Relaxed structures from a DFT study of these cases:
- N on O's site with added H near the interface of amorphous HfO2 on amorphous InGa3Zn2O8
- N on O's site near the interface of amorphous HfO2 on amorphous InGa3Zn2O8

They can include metastable forms and reference structures, such as a clean host or a free molecule. Learned potentials proposed many of the starting structures, and made any amorphous part.

A periodic cell (Ga30HHf40In10NO159Zn20, charge +6), relaxed in r2SCAN:
261
Lattice="11 0 0 0 11 0 0 0 25.96" pbc="T T T"
O 6.385 8.247 0.029
Ga 0.89 4.791 0.259
O 0.593 1.22 0.358
Ga 1.865 9.233 0.586
O 4.556 5.645 0.694
O 4.368 10.906 0.679
O 0.709 7.821 0.755
O 3.524 8.378 0.945
Zn 4.806 1.834 0.988
O 10.273 5.73 0.962
In 9.742 2.358 1.113
O 7.667 9.889 1.394
O 1.864 5.426 1.748
O 7.238 5.792 1.668
Zn 7.279 0.792 1.776
Zn 7.13 7.875 1.846
In 9.777 9.777 1.899
O 1.021 10.25 1.915
Ga 1.41 1.207 2.108
O 3.168 1.94 2.137
Zn 5.786 4.502 2.103
Ga 4.562 9.689 2.131
O 6.231 2.544 2.158
Ga 0.531 6.705 2.317
O 9.136 7.725 2.303
O 0.617 2.958 2.366
O 9.337 0.794 2.505
Ga 8.926 5.485 2.527
In 3.487 6.694 2.503
O 8.898 3.619 2.567
Zn 2.685 3.746 2.714
O 5.282 7.98 2.877
O 5.795 10.977 3.036
O 1.712 7.793 3.214
O 4.302 4.816 3.369
O 3.357 10.091 3.46
O 10.597 5.705 3.581
Zn 4.085 0.94 3.659
Zn 7.583 2.747 3.65
Ga 1.519 9.613 3.719
Ga 0.231 3.986 3.888
O 1.192 0.67 4.024
O 10.347 9.565 4.048
O 8.143 5.997 4.236
In 10.112 0.736 4.512
In 9.12 7.845 4.472
Ga 6.781 10.538 4.5
O 1.955 4.208 4.588
Ga 5.535 7.76 4.72
O 7.164 8.775 4.703
O 3.533 6.811 4.85
O 8.05 0.868 4.963
O 10.294 2.873 5.018
O 6.662 3.448 5.132
O 3.73 1.862 5.244
Ga 3.551 4.954 5.159
Ga 7.243 5.102 5.515
O 1.718 9.358 5.613
O 5.905 6.315 5.758
O 5.939 0.095 6.046
In 1.978 1.058 5.968
Ga 2.832 8.004 6.029
Zn 5.124 2.745 6.136
O 9.793 7.795 6.448
O 4.639 8.577 6.376
O 10.857 0.231 6.545
Zn 0.042 9.243 6.593
Ga 7.511 0.969 6.782
Ga 10.553 3.235 6.784
O 4.139 4.389 6.856
Ga 4.803 10.245 7.165
O 1.182 2.521 7.271
O 10.538 4.992 7.284
O 7.954 5.134 7.251
Zn 5.696 7.124 7.45
O 9.168 2.18 7.549
O 3.139 10.988 7.466
O 6.347 2.194 7.585
Ga 9.172 6.508 7.587
O 2.114 7.357 7.612
Zn 1.087 5.77 7.831
O 8.359 10.634 7.856
Ga 10.001 0.498 8.197
O 7.409 7.507 8.355
In 7.789 3.492 8.529
Ga 4.301 4.552 8.73
O 0.462 9.777 8.662
O 5.818 10.23 8.716
Zn 1.959 2.362 8.937
Ga 7.507 9.288 8.91
Ga 2.265 10.257 8.914
O 4.606 6.499 8.973
Zn 5.58 1.315 9.181
O 10.217 6.86 9.161
O 3.881 2.805 9.31
O 2.375 5.338 9.341
Ga 2.859 7.292 9.355
O 3.512 9.048 9.536
O 6.153 4.469 9.674
O 10.004 0.891 10.032
O 7.3 1.887 9.989
Ga 10.792 8.601 9.953
O 2.182 0.683 10.062
O 9.007 9.166 10.195
In 6.375 6.518 10.266
O 8.914 4.112 10.384
O 0.885 2.964 10.516
Ga 9.604 5.835 10.564
O 1.39 7.733 10.589
O 6.459 8.688 10.662
Ga 4.874 9.751 10.687
O 5.034 0.573 10.902
Ga 8.406 0.809 10.945
Ga 1.636 4.578 10.851
Zn 0.612 0.511 11.112
Zn 7.144 3.444 11.194
In 3.561 1.94 11.283
O 8.21 6.673 11.392
O 0.096 5.349 11.579
O 3.157 4.026 11.796
Ga 8.045 8.646 11.758
O 0.297 9.689 11.846
In 10.232 3.074 11.899
O 5.244 6.342 12.051
O 8.03 10.566 12.255
O 8.334 2.075 12.428
O 4.282 9.166 12.361
Ga 1.228 8.158 12.458
Ga 3.804 5.47 12.649
O 0.033 1.324 12.84
H 8.654 5.179 12.921
O 2.883 1.043 13.013
N 6.213 3.544 13.002
O 2.197 6.486 12.986
Zn 5.608 7.948 13.132
O 5.259 2.789 13.224
O 10.578 7.52 13.262
O 9.242 4.545 13.379
O 0.83 3.704 13.5
O 7.496 8.294 13.497
Zn 10.65 10.437 13.492
Zn 3.421 10.246 13.625
Hf 0.215 5.633 13.709
Hf 7.811 0.679 13.977
O 6.643 4.139 14.032
Hf 1.564 1.968 14.163
O 1.945 8.742 14.217
O 4.093 5.392 14.497
Zn 8.956 7.73 14.564
O 9.221 10.675 14.843
Hf 3.004 7.14 14.953
O 4.876 8.051 14.992
O 6.214 10.941 15.041
O 0.776 0.162 15.064
O 8.67 2.238 15.2
O 9.697 5.995 15.275
O 3.363 2.565 15.414
O 1.372 5.854 15.407
Hf 8.527 4.273 15.488
O 3.353 10.567 15.546
Hf 4.935 3.968 15.691
O 0.697 2.487 16.027
Hf 10.175 1.111 16.203
Hf 6.077 9.09 16.188
Hf 4.68 0.821 16.31
O 6.857 5.095 16.327
O 7.823 8.193 16.305
Hf 1.435 9.636 16.345
O 5.915 2.451 16.584
O 2.628 7.896 16.741
O 10.837 8.039 16.683
Hf 0.036 6.008 16.929
O 9.752 4.311 17.043
Hf 2.246 3.054 17.258
O 4.067 4.263 17.387
O 10.659 10.477 17.365
O 5.509 10.531 17.642
O 5.386 7.804 17.735
Hf 9.237 8.765 17.805
O 3.717 1.704 17.928
O 9.656 1.799 17.993
O 1.414 4.724 17.958
Hf 6.675 6.279 17.968
O 2.401 10.154 17.976
O 8.142 10.399 18.233
Hf 3.421 8.218 18.633
O 1.329 2.034 18.691
O 8.332 7.053 18.691
Hf 5.274 3.014 18.855
Hf 10.402 3.533 18.946
O 10.681 5.966 18.943
O 5.999 4.951 19.177
O 1.549 7.795 19.272
Hf 9.92 0.272 19.378
Hf 2.758 0.569 19.476
Hf 6.584 0.089 19.578
O 6.978 2.221 19.626
O 3.635 6.395 19.556
O 10.04 9.025 19.609
O 8.802 4.386 19.815
O 4.777 1.05 20.041
Hf 1.614 5.801 19.955
O 3.542 9.584 20.131
O 0.813 10.91 20.24
O 4.205 3.502 20.419
O 9.985 2.07 20.464
O 0.682 4.016 20.483
Hf 9.398 6.277 20.505
O 8.345 0.115 20.664
Hf 0.797 8.929 20.81
O 6.255 9.711 21.002
O 2.471 1.668 21.224
Hf 4.588 5.356 21.242
Hf 7.783 3.295 21.347
O 0.245 6.841 21.344
O 8.203 7.6 21.411
Hf 0.618 2.233 21.63
O 2.563 5.658 21.745
O 6.562 4.873 21.794
O 5.299 7.17 21.962
Hf 4.434 9.071 21.97
Hf 8.202 9.571 22.017
Hf 4.29 2.052 22.125
O 10.32 9.501 22.135
O 8.982 5.209 22.224
O 2.318 8.472 22.158
O 6.322 2.169 22.425
O 4.309 10.99 22.567
O 4.223 4.019 22.906
Hf 7.202 6.562 22.921
O 8.765 2.692 23.008
O 0.519 3.429 23.191
Hf 1.651 6.773 23.193
O 0.502 0.884 23.267
O 7.232 8.595 23.554
O 8.729 10.687 23.68
Hf 9.671 4.322 23.967
O 0.34 8.181 24.048
Hf 10.757 10.153 23.997
O 3.227 1.707 24.075
O 4.326 8.897 24.065
Hf 7.177 2.085 24.421
O 5.851 5.902 24.428
O 3.155 6.341 24.406
O 0.336 5.736 24.523
O 8.634 6.317 24.521
Hf 3.956 10.837 24.622
O 6.104 0.235 24.666
Hf 1.304 2.164 24.719
Hf 4.175 4.421 24.872
O 1.939 10.22 24.994
O 8.064 3.805 25.129
Hf 7.505 9.9 25.261
O 5.461 2.921 25.363
Hf 4.692 7.402 25.406
O 2.359 3.792 25.527
Hf 10.2 7.279 25.473
O 10.708 3.431 25.565
O 9.638 9.312 25.653
Zn 7.252 5.414 25.78
O 8.21 1.169 25.937

A periodic cell (Ga30HHf40In10NO159Zn20, charge +5, net moment 1 μB), relaxed in r2SCAN:
261
Lattice="11 0 0 0 11 0 0 0 25.96" pbc="T T T"
O 6.38 8.259 0.025
Ga 0.885 4.876 0.205
O 0.608 1.355 0.474
Ga 1.859 9.288 0.583
O 4.557 5.667 0.718
O 4.447 10.896 0.659
O 0.671 7.9 0.763
Zn 4.868 1.825 0.938
O 3.511 8.407 0.941
O 10.271 5.786 0.961
In 9.704 2.386 1.079
O 7.678 9.904 1.393
O 1.862 5.536 1.691
O 7.262 5.801 1.678
Zn 7.3 0.804 1.797
Zn 7.152 7.888 1.835
In 9.787 9.798 1.91
O 1.016 10.289 1.927
O 3.226 1.925 2.074
Zn 5.767 4.531 2.057
Ga 4.596 9.723 2.135
Ga 1.442 1.264 2.177
O 6.223 2.581 2.166
Zn 2.731 3.801 2.334
Ga 0.495 6.768 2.31
O 9.158 7.757 2.339
O 9.368 0.826 2.501
In 3.484 6.768 2.479
O 0.853 3.097 2.573
O 8.899 3.61 2.558
Ga 8.95 5.47 2.555
O 5.328 8.024 2.86
O 5.822 0.015 3.059
O 1.691 7.826 3.24
O 4.181 4.76 3.316
O 3.371 10.151 3.442
O 10.621 5.725 3.59
Zn 4.129 1.016 3.651
Zn 7.547 2.811 3.667
Ga 1.533 9.654 3.711
O 1.195 0.688 4.036
Ga 0.41 4.111 4.072
O 10.324 9.608 4.09
O 8.153 6.006 4.256
In 10.107 0.792 4.519
In 9.113 7.864 4.499
Ga 6.775 10.563 4.542
O 3.662 6.892 4.735
Ga 5.557 7.762 4.729
O 7.166 8.8 4.75
O 8.031 0.932 4.953
O 10.36 2.927 5.048
Ga 3.679 5.015 5.12
O 3.697 1.98 5.205
O 6.643 3.526 5.161
O 1.848 4.659 5.177
Ga 7.312 5.147 5.61
O 1.743 9.397 5.605
O 5.901 6.297 5.792
In 2.011 1.031 5.967
Ga 2.831 7.997 5.956
O 5.912 0.133 6.075
Zn 5.095 2.796 6.184
O 9.852 7.741 6.449
O 4.623 8.596 6.359
O 10.868 0.253 6.538
Zn 0.035 9.247 6.538
Ga 7.506 1.046 6.776
Ga 10.547 3.18 6.843
O 4.074 4.456 6.906
Zn 1.712 5.164 7.135
Ga 4.799 10.232 7.2
O 1.234 2.519 7.253
O 8.163 5.138 7.279
O 10.816 4.891 7.414
O 2.138 7.134 7.414
Zn 5.513 7.11 7.481
O 3.131 10.991 7.468
O 6.348 2.248 7.596
O 9.148 2.171 7.582
Ga 9.624 6.304 7.552
O 8.356 10.627 7.736
Ga 9.992 0.447 8.195
O 7.134 7.566 8.427
In 7.779 3.525 8.607
O 0.371 9.737 8.632
Ga 7.501 9.31 8.771
O 5.818 10.222 8.751
Zn 1.96 2.268 8.93
Ga 4.278 4.513 8.854
Ga 2.192 10.191 8.861
O 4.518 6.458 9.069
Zn 5.565 1.308 9.2
O 3.903 2.692 9.238
O 2.35 5.196 9.212
Ga 2.686 7.172 9.222
O 10.049 6.917 9.267
O 3.445 8.954 9.368
O 6.13 4.471 9.714
O 2.14 0.578 10.044
O 9.985 0.868 10.016
O 7.271 1.874 10.005
Ga 10.678 8.609 9.986
In 6.373 6.548 10.214
O 8.838 9.275 10.168
O 8.856 4.133 10.444
O 1.331 7.718 10.528
O 0.969 2.858 10.555
Ga 4.689 9.695 10.646
Ga 9.545 5.856 10.692
Ga 1.649 4.526 10.773
O 4.954 0.5 10.881
Ga 8.378 0.748 10.931
O 6.177 8.576 10.942
Zn 0.583 0.495 11.127
In 3.499 1.89 11.243
Zn 7.119 3.369 11.312
O 8.137 6.767 11.404
O 3.363 4.069 11.51
O 0.101 5.229 11.545
Ga 7.893 8.712 11.765
O 0.201 9.649 11.832
In 10.227 3.06 11.885
O 5.327 6.183 12.271
O 3.921 9.091 12.273
O 7.856 10.584 12.259
O 8.419 2.016 12.383
Ga 1.236 8.114 12.423
O 0.123 1.381 12.85
Ga 3.708 5.277 12.775
H 6.015 5.784 12.841
O 2.953 1.034 13.016
O 2.277 6.483 12.954
Zn 5.472 8.147 13.03
N 6.292 3.453 13.125
O 10.608 7.367 13.136
O 1.392 3.8 13.411
O 7.399 8.316 13.537
Zn 10.606 10.493 13.491
O 9.644 4.223 13.615
Hf 0.225 5.506 13.699
Zn 3.295 10.211 13.652
O 5.962 2.345 13.797
Hf 7.671 0.794 13.968
O 6.7 4.39 14.014
Hf 1.66 2.017 14.152
O 1.855 8.685 14.242
Zn 8.904 7.6 14.369
O 4.036 5.279 14.58
O 9.169 10.765 14.787
O 4.828 8.025 14.922
Hf 2.975 7.1 14.96
O 0.762 0.141 15.061
O 6.163 10.881 15.091
O 8.597 2.224 15.264
O 9.661 6.073 15.267
O 3.451 2.488 15.422
Hf 8.583 4.263 15.368
O 1.349 5.831 15.412
O 3.323 10.514 15.566
Hf 5.124 3.896 15.664
O 0.725 2.514 15.974
Hf 10.164 1.124 16.142
Hf 6.033 9.051 16.153
Hf 4.654 0.789 16.308
Hf 1.38 9.621 16.337
O 6.864 5.051 16.378
O 7.755 8.156 16.36
O 2.607 7.891 16.739
O 10.824 8.06 16.71
O 5.913 2.382 16.776
Hf 0.013 6.026 16.906
O 9.794 4.323 17.001
Hf 2.285 3.089 17.213
O 4.124 4.242 17.33
O 10.602 10.492 17.344
O 5.333 7.758 17.702
O 5.447 10.465 17.67
Hf 9.192 8.774 17.77
O 3.672 1.695 17.932
O 9.665 1.818 17.965
O 1.433 4.744 17.961
Hf 6.668 6.275 17.953
O 2.344 10.155 17.987
O 8.112 10.42 18.235
Hf 3.418 8.251 18.602
O 1.316 2.095 18.669
O 8.32 7.058 18.707
Hf 5.268 3.026 18.813
Hf 10.428 3.541 18.895
O 10.686 5.973 18.935
O 5.962 4.98 19.213
Hf 9.879 0.294 19.341
O 1.547 7.803 19.267
Hf 2.713 0.595 19.452
O 3.63 6.423 19.538
Hf 6.55 0.096 19.55
O 6.964 2.233 19.639
O 10.016 9.03 19.591
O 8.809 4.397 19.799
Hf 1.615 5.81 19.928
O 4.752 1.068 20.043
O 3.519 9.605 20.129
O 0.771 10.938 20.223
O 9.963 2.09 20.449
O 4.161 3.51 20.399
O 0.666 4.034 20.497
Hf 9.393 6.287 20.475
O 8.314 0.128 20.655
Hf 0.772 8.948 20.758
O 6.231 9.715 20.985
O 2.434 1.664 21.238
Hf 4.606 5.369 21.166
Hf 7.793 3.297 21.303
O 0.242 6.86 21.34
O 8.192 7.61 21.41
Hf 0.591 2.266 21.623
O 2.58 5.686 21.724
O 6.57 4.885 21.782
Hf 4.413 9.088 21.947
O 5.288 7.182 21.965
Hf 8.174 9.582 21.989
Hf 4.283 2.075 22.07
O 2.3 8.505 22.148
O 10.295 9.51 22.119
O 8.987 5.235 22.222
O 6.317 2.188 22.421
O 4.296 0.009 22.562
O 4.226 4.033 22.878
Hf 7.19 6.573 22.9
O 8.777 2.706 22.987
Hf 1.66 6.807 23.146
O 0.535 3.446 23.218
O 0.468 0.922 23.306
O 7.215 8.615 23.548
O 8.7 10.715 23.659
Hf 9.675 4.339 23.938
O 0.361 8.222 24.05
Hf 10.715 10.176 23.954
O 3.227 1.749 24.087
O 4.299 8.918 24.066
Hf 7.185 2.101 24.382
O 5.844 5.908 24.441
O 3.148 6.348 24.403
O 0.334 5.777 24.5
O 8.628 6.346 24.518
O 6.109 0.266 24.639
Hf 3.963 10.87 24.604
Hf 1.314 2.179 24.744
Hf 4.183 4.435 24.82
O 1.935 10.322 25.026
O 8.079 3.817 25.115
Hf 7.491 9.913 25.248
O 5.482 2.953 25.347
Hf 10.197 7.32 25.444
Hf 4.683 7.422 25.391
O 10.712 3.485 25.581
O 2.374 3.82 25.578
O 9.614 9.34 25.628
Zn 7.273 5.433 25.777
O 8.199 1.191 25.939

A periodic cell (Ga30HHf40In10NO159Zn20, charge +6), relaxed in r2SCAN:
261
Lattice="11 0 0 0 11 0 0 0 25.96" pbc="T T T"
O 6.371 8.246 0.012
Ga 0.852 4.875 0.244
O 0.574 1.335 0.466
Ga 1.831 9.258 0.575
O 4.534 5.658 0.697
O 4.431 10.893 0.668
O 0.68 7.844 0.751
Zn 4.835 1.825 0.942
O 3.49 8.395 0.927
O 10.23 5.761 0.989
In 9.672 2.372 1.076
O 7.638 9.886 1.403
O 1.826 5.521 1.734
O 7.248 5.784 1.669
Zn 7.258 0.787 1.793
Zn 7.136 7.86 1.815
In 9.756 9.803 1.914
O 0.974 10.264 1.904
O 3.199 1.915 2.085
O 6.201 2.556 2.15
Zn 5.767 4.513 2.067
Ga 4.599 9.7 2.117
Ga 1.409 1.263 2.169
Ga 0.443 6.756 2.336
O 9.167 7.76 2.305
Zn 2.711 3.79 2.386
O 9.327 0.811 2.497
Ga 8.926 5.407 2.547
In 3.445 6.759 2.45
O 0.819 3.088 2.558
O 8.857 3.561 2.572
O 5.313 8 2.821
O 5.802 10.995 3.066
O 1.636 7.822 3.249
O 4.195 4.762 3.295
O 3.362 10.111 3.412
Zn 4.095 0.977 3.641
O 10.578 5.693 3.612
Zn 7.511 2.73 3.665
Ga 1.534 9.654 3.665
O 1.168 0.656 4.01
Ga 0.409 4.091 4.081
O 10.265 9.59 4.131
O 8.091 5.978 4.219
In 10.076 0.786 4.493
In 9.053 7.831 4.455
Ga 6.758 10.529 4.538
O 3.617 6.913 4.681
Ga 5.503 7.74 4.688
O 7.118 8.755 4.744
O 8.01 0.888 4.981
O 10.359 2.876 5.021
O 6.528 3.469 5.095
O 1.906 4.62 5.108
Ga 3.746 5.044 5.107
O 3.668 1.823 5.254
Ga 7.222 5.075 5.521
O 1.745 9.441 5.568
O 5.782 6.203 5.705
Ga 2.791 8.003 5.913
In 1.972 0.893 5.986
O 5.91 0.076 6.082
Zn 5.043 2.712 6.178
O 4.593 8.557 6.344
Zn 10.962 9.255 6.338
O 9.845 7.685 6.383
O 10.791 0.236 6.51
Ga 7.494 0.949 6.82
Ga 10.559 3.04 6.821
O 4.032 4.392 6.892
Zn 1.74 5.075 7.067
O 10.834 4.79 7.232
O 8.116 5.044 7.154
Ga 4.755 10.205 7.163
O 1.245 2.423 7.267
Ga 9.608 6.144 7.327
O 2.102 7.112 7.351
Zn 5.528 7.059 7.413
O 3.091 10.895 7.524
O 9.143 2.093 7.599
O 6.331 2.199 7.581
O 8.3 10.564 7.861
Ga 9.985 0.346 8.222
O 7.094 7.508 8.394
In 7.773 3.48 8.536
O 0.391 9.703 8.507
O 5.719 10.23 8.739
Ga 4.268 4.477 8.82
Ga 7.42 9.229 8.914
Zn 1.925 2.209 8.968
O 4.496 6.413 8.975
Ga 2.188 10.141 8.96
O 9.966 6.657 9.063
Ga 2.695 7.116 9.123
Zn 5.541 1.323 9.21
O 2.298 5.173 9.156
O 3.884 2.681 9.281
Ga 10.599 8.341 9.481
O 3.402 8.885 9.573
O 6.143 4.443 9.656
O 10.045 0.767 10.047
O 7.296 1.819 9.987
O 2.137 0.579 10.084
O 9.017 9.078 10.105
In 6.312 6.546 10.216
O 1.159 7.673 10.313
O 8.89 4.038 10.403
Ga 4.859 9.747 10.544
O 0.885 2.847 10.586
Ga 9.488 5.776 10.609
Ga 1.564 4.525 10.719
O 6.45 8.763 10.715
O 4.979 0.527 10.939
Ga 8.435 0.772 10.948
Zn 0.591 0.474 11.232
Zn 7.165 3.39 11.197
In 3.522 1.929 11.298
O 8.126 6.702 11.365
O 3.229 4.142 11.508
O 0.067 5.324 11.524
Ga 8.082 8.627 11.749
In 10.237 3.054 11.989
O 5.165 6.397 12.002
Ga 1.037 8.027 12.147
H 3.63 8.384 12.117
O 0.986 9.833 12.216
O 8.257 10.488 12.247
O 4.206 9.128 12.344
O 8.378 2.015 12.426
Ga 3.699 5.505 12.578
N 6.197 3.475 12.93
O 2.271 6.77 12.903
O 0.109 1.381 13.026
O 2.941 1.072 13.078
O 5.127 2.898 13.1
O 10.533 7.496 13.096
Zn 5.701 7.748 13.236
O 1.256 3.897 13.389
O 7.475 8.368 13.508
O 9.551 4.301 13.603
Hf 0.112 5.614 13.682
Zn 3.212 10.245 13.702
Zn 0.105 10.383 13.78
Hf 8.107 0.594 14.018
O 6.695 3.966 13.985
Hf 1.683 2.162 14.173
O 3.969 5.353 14.403
O 1.943 8.867 14.603
Zn 8.77 7.7 14.662
O 9.544 10.611 14.923
Hf 2.927 7.159 15.014
O 4.876 7.861 15.002
O 6.551 0.095 15.137
O 8.817 2.162 15.252
O 9.628 6.097 15.278
O 1.113 0.262 15.361
O 3.481 2.564 15.448
Hf 8.586 4.225 15.387
O 1.286 5.897 15.36
O 4.124 10.394 15.443
Hf 5.016 4.149 15.634
O 0.755 2.693 15.979
O 6.852 5.264 16.086
Hf 5.843 9.27 16.11
Hf 4.848 1.022 16.329
Hf 10.363 1.175 16.256
O 7.665 8.284 16.37
Hf 1.332 9.529 16.533
O 6.039 2.659 16.609
O 10.766 8.064 16.761
Hf 10.996 6.033 16.924
O 2.578 7.779 16.871
O 9.741 4.357 17.026
Hf 2.323 3.144 17.247
O 4.078 4.424 17.298
O 10.664 10.502 17.467
Hf 6.735 6.506 17.713
O 5.33 7.961 17.737
O 5.591 10.716 17.698
Hf 9.154 8.865 17.816
O 2.557 10.19 17.927
O 3.832 1.839 17.956
O 9.729 1.849 18.015
O 1.416 4.779 17.965
O 8.159 10.519 18.319
O 1.398 2.061 18.622
O 8.353 7.117 18.658
Hf 3.447 8.225 18.685
Hf 5.404 3.257 18.758
Hf 10.42 3.587 18.941
O 6.162 5.091 18.896
O 10.672 5.979 18.956
O 1.528 7.852 19.294
Hf 9.893 0.322 19.423
Hf 2.796 0.635 19.447
Hf 6.553 0.185 19.611
O 6.963 2.306 19.642
O 3.626 6.41 19.621
O 9.994 9.064 19.642
O 8.826 4.417 19.838
Hf 1.583 5.849 19.96
O 4.74 1.04 20.157
O 3.508 9.607 20.174
O 0.837 10.948 20.215
O 4.33 3.604 20.372
O 10.006 2.123 20.485
O 0.71 4.04 20.485
Hf 9.364 6.33 20.48
O 8.314 0.208 20.732
Hf 0.782 8.988 20.807
O 6.238 9.755 21.027
O 2.463 1.758 21.204
Hf 7.783 3.357 21.349
Hf 4.512 5.407 21.329
O 0.205 6.879 21.354
O 8.163 7.641 21.405
Hf 0.62 2.298 21.66
O 6.533 4.935 21.735
O 2.496 5.679 21.779
O 5.265 7.218 22.012
Hf 4.422 9.125 21.976
Hf 8.174 9.615 22.007
Hf 4.303 2.068 22.07
O 10.3 9.568 22.137
O 8.944 5.257 22.235
O 2.28 8.513 22.192
O 6.323 2.225 22.439
O 4.272 0.038 22.599
O 4.175 4.03 22.903
Hf 7.184 6.6 22.907
O 8.768 2.736 23.013
O 0.526 3.483 23.238
Hf 1.608 6.829 23.196
O 0.478 0.942 23.31
O 7.227 8.627 23.561
O 8.693 10.735 23.689
Hf 9.653 4.362 23.972
Hf 10.708 10.201 23.99
O 3.205 1.763 24.126
O 0.288 8.228 24.063
O 4.289 8.938 24.083
Hf 7.175 2.102 24.402
O 5.824 5.899 24.422
O 3.126 6.353 24.403
O 0.301 5.789 24.545
O 8.604 6.338 24.533
O 6.089 0.274 24.646
Hf 3.929 10.882 24.631
Hf 1.293 2.201 24.763
Hf 4.15 4.428 24.865
O 1.903 10.301 25.024
O 8.073 3.806 25.159
Hf 7.471 9.924 25.261
O 5.466 2.957 25.355
Hf 4.67 7.422 25.377
Hf 10.15 7.33 25.487
O 10.691 3.483 25.596
O 2.346 3.83 25.613
O 9.602 9.357 25.662
Zn 7.228 5.42 25.769
O 8.179 1.17 25.949
